Calculations on VMn2Zn (P4/mmm) with r2SCAN (remark: doubtful) yield a net magnetic moment of 1.1 μB/atom. Calculations on La$_2$LiO$_6$Ru (C2/m) with PBEsol+SOC (remark: not the ground state) yield a net magnetic moment of 0.3 μB/atom. With HISS, we obtain for Co$_3$Mn$_4$Pt (Im$\bar{3}$m) a net magnetic moment of 2.8 μB/atom. Calculations on V3In (Pm-3n) with LDA yield a net magnetic moment of 0.0 μB/atom. With HSE06, we obtain for NiO (R-3m) (-0.75% uniaxial strain along [11-20]) a net magnetic moment of 0.0 μB/atom. Calculations on MnS$_2$Zn (P$\bar{4}$m2) (same cell size and shape as MnZnSe$_2$) with LDA+U yield a net magnetic moment of 0.0 μB/atom. Calculations on BaIr (R$\bar{3}$m) with r2SCAN+SOC (remark: doubtful) yield a net magnetic moment of 0.2 μB/atom. Calculations on FeZr$_2$ (Cmcm) with LDA yield a net magnetic moment of 0.0 μB/atom.